Computed values

crystal; space group; case; theory; average volume per atom [A^3/atom]
ZnZr3; Pmm2; -; DFT (PBEsol); 20
AlAsSiS; #156; -; r²SCAN+rVV10; 23
ScSbO4; #12; -; hybrid DFT (HSE06); 14
YRuCu; #74; (001) in-plane biaxial strain of -1%; DFT (r2SCAN); 17